Calculated properties

compound, symmetry, functional, σ_abs/V for a small spherical nanoparticle in water at λ = 400–700 nm [μm²/μm³], σ_abs/V for a small spherical nanoparticle in water at λ = 700–1350 nm [μm²/μm³]
GaHfMn4, F-43m, r2SCAN, 13, 3.2
AuCo3Si6, R-3m, r2SCAN, 17, 6.7
AlNi2Pt, P4/mmm, r2SCAN, 14, 3.2
ordered Ag3In0.5Ga0.5, P4/mmm, r2SCAN, 25, 1.5
NiPdTe2, P-1, r2SCAN, 28, 5.7
Ce3Ga4Cl, I4/mcm, r2SCAN, 16, 5.0
Ir4LaMg8, I4/mmm, r2SCAN, 21, 7.1
V2Ru5Ge, Pbam, r2SCAN, 6.2, 1.9